Task: estimate the RPBE-D3//r2SCAN+rVV10 result for RuO₄ on 1 ML H-capped Si(111) (one H atop each top Si) (intact molecule, surface coverage 0.87 nm^-2) (remark: not checked against measurements; at best metastable, as a reacted form is lower in r2SCAN+rVV10; a bond of the surface opens).
Answer: adsorption energy (negative if bound) -1.94 eV

Task: estimate the r2SCAN molecular dynamics result for one impact of a neutral 15 eV He atom on pristine W(100) (incident at 90° to the surface plane, undeflected path 1.81 Å from one W and 1.89 Å from a second, both in the topmost layer, target temperature 0 K, depth increasing inward from the highest host atom) (remark: one trajectory, not a mean).
Answer: depth of the projectile (at 0.5 fs) -3.02 Å, depth of the projectile (at 2.9 fs) -2.37 Å, depth of the projectile (at 5.4 fs) -1.72 Å, depth of the projectile (at 7.8 fs) -1.07 Å, depth of the projectile (at 10.4 fs) -0.43 Å and depth of the projectile (at 13.2 fs) 0.22 Å

Q: What does ωB97M(2)//PBE0-D3(BJ) give for the gas-phase reaction SnH3(OEt) → SnH4 + MeCHO (remark: not checked against measurements)?
A: The activation enthalpy at 298 K (one step) is 219.2 kJ/mol.

Task: estimate the DFT-r2SCAN result for a P antisite on the In site in zinc-blende InP (lowest-energy structure taken separately for each charge).
Answer: relaxation volume (charge 0) -11.4 Å³, slope of the formation energy with tensile biaxial strain in the (001) plane (charge 0) 44 meV/%, slope of the formation energy with tensile strain under uniaxial stress along [110] (charge 0, minimum over orientations) -9 meV/% and slope of the formation energy with tensile strain under uniaxial stress along [110] (charge 0, maximum over orientations) 53 meV/%

Task: estimate the rev-vdW-DF2 result for TiI₃ adsorbed on the N/Ti termination of TiN(100) (remark: this method missed its lab check).
Answer: adsorption energy (negative if bound) -3.56 eV and formation energy (against Ti(s), HI(g) and H2(g)) -5.95 eV

Q: What does LAK + Landauer transport give for the hcp Ru(0001) / Zr-terminated P6/mmm Zr4Al3(10-10) junction (bottom-to-top order, commensurate at 14:3 surface unit cells, ≤2.3% strain, close-packed directions aligned) (remark: the same calculation in r2SCAN missed its lab check on sharp joins of pure metals; an idealized interface; a lower structure may exist)?
A: The specific resistance is 3.27 fΩ m², the mean electron reflection probability (incident from the lower Ru) is 88.6 %, the mean electron reflection probability (incident from the upper Zr4Al3) is 37.7 % and the Landauer conductance per area is 0.1930 ×10¹⁵ S/m².

Task: estimate the rev-vdW-DF2//r2SCAN+rVV10 result for tetrakis(ethylmethylamido)hafnium adsorbed on a full inhibitor layer of butylphosphonic acid (bound by BuPO3H2 + OH* → PC4H10O3* + H2O; 3.3 per nm²), less one molecule per cell, on a-HfO₂ with a surface OH coverage of 6.7 per nm² (1.19 nm² of surface per supercell) (remark: not checked against measurements; one patch of a glass that a learned potential made).
Answer: molecular adsorption energy (negative if bound) -1.16 eV

Q: What does DFT-r2SCAN give for an O atom (bonded to 1 Ga and 2 Zn; 3.20 Å from the defect) at an O vacancy (charge 0; the missing O was bonded to 3 In and 1 Ga; nearest metals Ga at 1.7 Å, In at 2.2 Å, In at 2.5 Å, In at 2.6 Å and Zn at 3.1 Å) in a-In–Ga–Zn–O with cation ratio In:Ga:Zn = 1:3:2 (remark: such values missed their lab check; a learned potential made the glass)?
A: The quadrupole coupling C_Q of ¹⁷O is 3.29 MHz and the field-gradient asymmetry η is 0.46.

Q: What does DFT-PBEsol give for YPd₅Al₂ (I4/mmm) (crystal structure from r2SCAN)?
A: The product ρλ of resistivity and mean free path (constant mean free path, along a) is 17.7 ×10⁻¹⁶ Ω m², the product ρλ of resistivity and mean free path (constant mean free path, along c) is 35.5 ×10⁻¹⁶ Ω m² and the product ρλ of resistivity and mean free path (constant mean free path, from the conductivity's mean over directions) is 21.2 ×10⁻¹⁶ Ω m².

Q: What does ωB97M-V/C-PCM//B3LYP-D4 give for the aqueous SiF₃-OSiF₃ + HF₂⁻ reaction (Si–O cleavage, SiO₂ cluster model) (explicit solvation by 3 further H2O, 1 mol dm⁻³ etchant, by an associative mechanism) (remark: this method missed its lab check)?
A: The Gibbs energy of the fourth transition state relative to the separated reactants (Si-F forms and H transfer, 25 °C) is -25.2 kJ/mol, the Gibbs energy of the fourth intermediate relative to the separated reactants (adduct, 25 °C) is -43.0 kJ/mol, the Gibbs energy of the fifth transition state relative to the separated reactants (Si-O breaks and H transfer, 25 °C) is -39.7 kJ/mol and the Gibbs energy of the product complex relative to the separated reactants (25 °C) is -66.3 kJ/mol.

Task: estimate the DD-RSH-CAM result for a Co substitutional on Sn in rutile SnO₂.
Answer: distance from the Co atom to its nearest neighbour, O (charge -1) 2.02 Å, displacement of the Co atom from the lattice site (charge -1) 0.00 Å, distance from the Co atom to its nearest neighbour, O (charge -2) 2.11 Å and displacement of the Co atom from the lattice site (charge -2) 0.00 Å

Q: What does ωB97X-D3(BJ) give for gaseous CH2NH2⁺ (singlet, cation of: aminomethyl radical)?
A: The C-H bond length is 1.087 Å, the C-N distance is 1.272 Å and the N-H bond length is 1.018 Å.

Q: What does r2SCAN-D4//ωB97X-D3(BJ) give for the gas-phase ion-pair formation e⁻ + ZrCl(OH)3 → ZrCl(OH)2⁺ + OH⁻ + e⁻ (remark: not checked against measurements)?
A: The thermochemical threshold energy at 0 K is 10.49 eV.

Q: What does HSE06 on r2SCAN geometries give for the (11-20) PSF in ZnS (P6₃mc) (periodic array of 1/2[1-101] faults at 31 Å intervals) (remark: not checked against measurements)?
A: The calculated band gap without the fault is 3.443 eV.

Task: estimate the r2SCAN-D4//ωB97X-D3(BJ) result for gaseous Pd(hfac)⁻ (singlet, anion of: (hexafluoroacetylacetonato)palladium).
Answer: electronic energy of the triplet relative to the singlet 0.23 eV

Task: estimate the r2SCAN with semicore states result for an O atom (bonded to 3 In and 1 Zn at 1.89 to 2.23 Å) in a-In–Ga–Zn–O with cation ratio In:Ga:Zn = 10:1:1 (quenched sample no. 2, free of defects) (remark: such values missed their lab check; a learned potential made the glass).
Answer: quadrupole coupling C_Q of ¹⁷O 1.05 MHz